First-principles data

| compound | system | functional | remark | ε(+1/0) − E_VBM, a-In2O3 [eV] |
|---|---|---|---|---|
| near-interface Cu_In in an a-HfO2/a-In2O3 stack | distance from interface 1 into the amorphous In2O3: 3.2 Å | HISS | one site in one model; a metastable level in HSE06; the glass itself may hold the carrier; includes a wider rearrangement of the stack; involves a charge at which the stack's own anions bond to each other | 2.47 |